Simulation summary

Within r2SCAN, an O atom (bonded to 2 In and 2 Zn; 3.23 Å from the defect) at interstitial H (charge -1; as a hydroxyl; nearest metals Zn at 2.0 Å, Zn at 2.3 Å, Zn at 2.5 Å, Zn at 2.5 Å and Zn at 2.8 Å) in amorphous ternary oxide containing indium and zinc in a mole ratio of 1 to 5 (remark: such values missed their lab check; a learned potential made the glass; it may ionize in a larger cell; metals trap two of the electrons, and in HSE06 such forms are almost never as stable as charge +1) is found to have a nuclear quadrupole coupling constant C_Q of ¹⁷O of 2.38 MHz and an asymmetry parameter of the nuclear quadrupole interaction of 0.36. gaseous Rh(SiClF2)Cl2 was studied in PBE0-D3(BJ)//ωB97X-D3(BJ), where its relative energy of the singlet (triplet taken as zero) equals 10.2 kJ mol⁻¹. The ligand transfer Cl* + Zn(C2H5)2 → C2H5* + ZnCl(C2H5), which hands C2H5 to a top Ga atom (originally bonded to 3 N and 2 Cl) on GaN(0001) with Cl at three quarters of a monolayer relative to the top Ga layer (1.05 nm² surface cell) was studied in r2SCAN+rVV10 (remark: other bonds change too; the polar slab has an unscreened field), where its ZPE correction to the reaction energy (separated reactants → separated products) equals 0.05 eV. Os on Cd's site in zinc-blende CdTe (space group F-43m) (net spin 1 μB at charge +1 and 2 μB at charge 0) was studied in HSE06 (remark: the spin is unsure; such energies were too low in their lab check), where its vertical photoluminescence energy for electron capture at charge +1 equals 0.37 eV, its vertical photoionisation energy for electron release from charge state 0 equals 0.88 eV, its classical (Franck-Condon) emission energy for radiative hole capture at charge 0 equals 0.63 eV and its Franck-Condon photoionization energy for hole release from charge +1 equals 1.15 eV. The Ga_{Zr} defect in tetragonal zirconium(IV) oxide was studied in DD-RSH-CAM, where its Δr(Ga) from the lattice site, q = +1 equals 0.22 Å. Within rev-vdW-DF2, the dissociation of adsorbed SiClF3 into adsorbed SiF3 and Cl on the Si/Ti-terminated Ti5Si3(0001) surface (remark: this method missed its lab check; the program warned about an electronic state) is found to have an Ea from the adsorbed reactant of 0.46 eV and an energy of the activated complex relative to the reactant in the gas phase of -1.40 eV. An unsupported (110) film with a thickness of 1.32 nm, made of Os2Al3 (space group I4/mmm, No. 139) (6-layer slab) was studied in PBEsol + non-self-consistent spin-orbit coupling on rescaled r2SCAN geometries, where its DOS at EF equals 0.644 states/(eV atom). The band of the skeletal bend at O bonded to C and two Ru (mixed with the Ru-C stretch of CH2 bonded to O and Ru; one mode per cell) at the reacting site after the step OMe* → H2C=O* + H* (earlier: OMe is adsorbed alone) on bare Ru(0001) (1.0 nm² cell) was studied in PBEsol (remark: such values missed their lab check in r2SCAN+rVV10; the product may have lower forms), where its wave number (harmonic) equals 495 cm-1. Within ωB97X-D3(BJ), the saddle point for the gas-phase WCl5F + HF → WCl4F2 + HCl protonolysis reaction (on the singlet potential energy surface) is found to have a modulus of the imaginary frequency ω‡ of 470 cm-1 and a sum of Hirshfeld charges on the atoms of the first reactant of 0.04 e. An O atom (bonded to 4 Zn; 3.89 Å from the defect) at an O vacancy holding two H (charge 0; as two H on metals; the missing O was bonded to 1 In and 3 Zn; nearest metals In at 2.0 Å, Zn at 2.1 Å, Zn at 2.1 Å, Zn at 2.3 Å and In at 3.3 Å) in amorphous ternary oxide containing indium and zinc in a mole ratio of 1 to 3 was studied in r2SCAN (remark: such values missed their lab check; a learned potential made the glass), where its nuclear quadrupole coupling constant C_Q of ¹⁷O equals 3.54 MHz and its asymmetry parameter of the nuclear quadrupole interaction equals 0.30. Within r2SCAN+rVV10, the band of the antisymmetric deformation of CH3 bonded to C (mixed with the scissor of CH2 bonded to C and Ru; C-C stretch of C bonded to three C and Ru; 6 modes per cell) at the reacting site after the step Ru(dmbd)(CO)3 → Ru(dmbd)(CO)2* + CO (dmbd = 2,3-dimethylbutadiene) on hydroxylated α-Al2O3(0001), with 15.3 bridging OH per nm² (1.4 nm² cell) (remark: such values missed their lab check in r2SCAN+rVV10; the product may have lower forms) is found to have an intensity-weighted mean harmonic frequency of 1494 cm-1 and a harmonic vibrational frequency upon H-to-D isotopic substitution of 1247 cm-1. the reaction Rh(MeCp)(chd)* → Rh(cyclo[C(CH2)CHCHCHCH])(chd)* + H* on Rh(211) precovered with 11.2 H per nm² (1.78 nm² cell, chd: 1,3-cyclohexadiene) was studied in r2SCAN+rVV10//rev-vdW-DF2 (remark: the same calculation in rev-vdW-DF2 missed its lab check on clean surfaces' barriers; the saddle has no imaginary mode on a rigid slab; the slab's lower magnetic state isn't used), where its energy of the activated complex relative to the reactant in the gas phase equals -2.35 eV and its TS energy shift, covered minus clean surface, gas-referenced equals 0.92 eV. O_i in low-density a-InGaZnO4 (ρ = 4.75 g/cm³) was studied in HSE06 (remark: a learned potential made the glass; not checked against measurements; it may sooner change its charge at most sites; a lower hop is often missed), where its standard deviation over sites of the lowest single-hop barrier (charge 0, the O-O bond passes to another pair of O) equals 0.15 eV. An O atom (in C5H7CuO2; bonded to C and Cu; one of 2 alike) of the adsorbed product of the step O-H* + Cu(acac)2 → O-Cu(acac)* + Hacac on low-cristobalite SiO2 (101) facet terminated by single silanols at 4.9/nm² (surface coverage 0.61 nm⁻²) was studied in HSE06 ΔSCF on r2SCAN+rVV10 geometries (remark: not checked against measurements; the product may have lower forms), where its ΔBE(O 1s) vs. gas-phase H2O (reference O bonded to 2 H) equals -1.97 eV. Within r2SCAN+rVV10, a short-circuited Ru(0001)/Hf0.5Zr0.5O2(111)/Ru(0001) capacitor with a polar Pca2_1 film (6 cation planes thick, ordered alloy, hcp Ru strained to fit the film, abrupt single-domain model, polarization counted from cubic fluorite, with Zn in place of all the outermost cations and 1 O removed for each outermost cation at its top interface, polarized away from the top interface) (remark: not checked against measurements) is found to have an out-of-plane polarization at the film center normalized to the bulk value of 68 %. Within HISS + transition-state theory with a kT/h prefactor, a Si dangling bond (backed by two Si and one Ge, a centre of the Pb family) near the interface of SiO2/Si0.5Ge0.5(001) strained to Si (0.9 Å into the Si0.5Ge0.5 from interface 1, total charge 0, reaction: Si-Cl + H2O → Si-OH + HCl) (remark: one path at one site in one model; not checked against measurements) is found to have a decadic logarithm of the forward rate constant in 1/s, corrected for zero-point energy, at 125 °C of 4.3, a decadic logarithm of the forward rate constant in 1/s, corrected for zero-point energy, at 400 °C of 8.1, a log10 of the ZPE-corrected reverse rate constant in s⁻¹ at 125 °C of 8.5 and a log10 of the ZPE-corrected reverse rate constant in s⁻¹ at 400 °C of 10.5.